Calculated properties

| crystal | symmetry | case | functional | result |
|---|---|---|---|---|
| ordered W₀.₇₅Mo₀.₂₅S₂ | Imm2 | biaxial ε∥ = -3%, (010) plane | PBE+D3(BJ) | maximum first-shell bond length around molybdenum 2.387 angstrom; out-of-plane strain normal to (010) 1.011 % |
| ordered W₀.₇₅Mo₀.₂₅O₃ | Cm | -1.2% [100] uniaxial strain | DFT-r2SCAN | maximum first-shell bond length around molybdenum 1.786 angstrom; mean ε_trans 0.446 % |